Q: What does r2SCAN+D3(BJ)-ATM give for tetragonal Ti5MoAu2 [#115]?
A: The volume per atom is 16.1 Å³ per atom.

Q: What does DFT-r2SCAN give for cubic CdRhNiIn [#216]?
A: The formation energy is -0.19 eV per atom.

Task: estimate the rVV10 result for Ta2Co [I4/mcm].
Answer: DOS within ~0.4 eV of E_F 0.970 states/eV per atom

Q: What does DFT-PBEsol give for NiGe [P6/mmm]?
A: The DOS within ~0.2 eV of E_F is 0.635 states/eV per atom, the ħω_p (directional average) is 4.972 eV, the Drude ħω_p (ab-plane component) is 3.945 eV, the ω_p ∥ c is 6.561 eV, the product of resistivity and electron mean free path, averaged over directions is 10.28 10⁻¹⁶ Ω m² and the resistivity–mean free path product in the basal plane is 13.91 10⁻¹⁶ Ω m².